DFT results

| Crystal | Space group | System | Method | Remark | Result |
|---|---|---|---|---|---|
| SnSi₃GeO₉ | No. 5 | - | MACE-MPA-0 (machine-learned potential) | - | V/N 12.1 Å³/atom |
| trirutile-type MgBi₂O₆ | - | - | r²SCAN | - | lowest zone-center optical phonon frequency (negative if imaginary) 65.24 1/cm |
| RuPSe | No. 14 | +2.25% equibiaxial strain in (001) | r²SCAN | without LO-TO splitting | highest-frequency Γ mode without LO–TO splitting 357 1/cm |
| B₂PAs | No. 115 | -0.75% equibiaxial strain in (100) | r²SCAN | - | lowest zone-center optical phonon frequency (negative if imaginary) 260.4 1/cm |
| Y₂HfN₃ | No. 164 | - | PET-OMat-S (machine-learned potential) | - | lowest zone-center optical phonon frequency (negative if imaginary) 102.4 1/cm |
| Na₂PdO₃ | No. 12 | - | r²SCAN | - | average electron effective mass 1.39 m0 |
| Fr₂MnI₅Cl | No. 107 | - | PBEsol+U | doubtful: it includes the strain energy of another functional's geometry | energy relative to the composition-weighted average of Fr₂MnCl₆ and Fr₂MnI₆ in their Fm-3m forms 2.398 meV per atom |
| MgAu2Al | P4/mmm | - | HSE06 | - | lowest zone-center optical phonon frequency (negative if imaginary) 50.70 1/cm |
| ordered Mg₀.₅Zn₁.₅Ag | No. 191 | - | r²SCAN | without LO-TO splitting | highest-frequency Γ mode without LO–TO splitting 264 1/cm |
| ZrFe₄Co | No. 160 | - | PBEsol | - | electronic density of states near the Fermi level (within about 0.4 eV) 1.054 states/eV per atom; spin polarization near the Fermi level -42.70 %; Voigt–Reuss–Hill shear modulus 79.06 GPa; Hill-averaged Young's modulus 206.3 GPa; maximum zone-centre vibrational frequency of the computational cell 399.1 1/cm; largest on-site spin moment 2.837 μB |
| ZnY4Se7 | Cm | - | PBEsol | - | heat of formation -1.64 eV atom⁻¹ |
| cadmium metastannate | No. 11 | - | WC | - | average electron effective mass 0.20 m0 |
| CdBiS₂I | No. 12 | using the MgBiS₂I cell parameters | HSE06 | - | calculated direct band gap 2.470 eV |
| Hg3S2Se | Immm | - | HSE06 | - | heat of formation -0.04 eV atom⁻¹ |
| TaCr₂ | No. 227 | under uniaxial strain of +2% in the [111] direction | r²SCAN | without LO-TO splitting | highest-frequency Γ mode without LO–TO splitting 411 1/cm |
| Ba2SrIn2 | P-3m1 | - | AM05 | - | electronic density of states near the Fermi level (within about 0.2 eV) 0.740 states/eV per atom |